DFT results

| compound | case | functional | remark | 2D density of Hf(film)···Ta(electrode) close contacts [per nm²] | minimum Hf(film)–Ta(electrode) interatomic distance d_min [Å] | average Hf(film)–Ta(electrode) bond length [Å] |
|---|---|---|---|---|---|---|
| metal-ferroelectric-metal stack of (001)-oriented Pca2_1 Hf0.5Zr0.5O2 and Ta(001) electrodes at zero bias | 8 cation planes thick, ordered alloy, bcc Ta strained to fit the film, abrupt single-domain model, polarization counted from cubic fluorite, at the interface that the polarization points toward | r²SCAN+rVV10 | not checked against measurements; the film reconstructed here | 15.1 | 2.98 | 3.53 |